Simulation summary

Q: What does r2SCAN+rVV10 give for the band of the O-H stretch of weakly hydrogen-bonded OH bonded to Si (2 modes per cell) at the reacting site after the step Al-O-H* + HfCl4 → Al-O-HfCl3* + HCl (earlier: AlMe3 monomer binds at O-H and loses Me as CH4, then H2O replaces the grafted group's Me with OH, releasing CH4 (twice)) on low-cristobalite SiO2(101) (single-silanol coverage: 4.9 nm⁻²) (1.6 nm² supercell) (remark: such values missed their lab check in r2SCAN+rVV10; the product may have lower forms)?
A: The lower end of the band's harmonic frequency range is 3763 1/cm and the harmonic vibrational frequency of the band's highest mode is 3767 1/cm.

Task: estimate the r2SCAN+rVV10 result for the band of the bend of SiH bonded to Ge and two Si (2 modes per cell) beside the reacting site before the step SiH3CH3(g) → SiH2CH3* + H* (at two bonded surface atoms (bare Ge and bare Ge)) on otherwise H-covered Si(110) (1.3 nm² cell).
Answer: lower end of the band's harmonic frequency range 609 1/cm and harmonic vibrational frequency of the band's highest mode 639 1/cm